Calculated properties

[r2SCAN] Co at the Ir(111)/α-quartz SiO₂(0001) coincidence interface with O-terminated SiO₂, lowest-energy interstitial site, 1 solute per 0.83 nm², 13:4 surface-cell coincidence, twist 13.9°, SiO₂ strain -0.4% and -0.4% (remark: not checked against measurements; an idealized interface, with no sites tried inside the SiO2; the partner has distorted): E_seg relative to a substitutional site in bulk Ir (negative if bound) = -1.34 eV
[r2SCAN] Co solute at the Σ9(221)[11̄0] STGB in fcc Ir, solute on the Ir site 1.7 Å away from the interface plane, boundary area of 0.89 nm² per solute atom (remark: this method missed its lab check): E_seg relative to a substitutional site in bulk Ir (negative if bound) = 0.09 eV